Calculated properties

compound; symmetry; system; theory; ΔV/V_0 [%]
In2AlN3; P-3m1, #164; at 9 GPa; r2SCAN; -3.858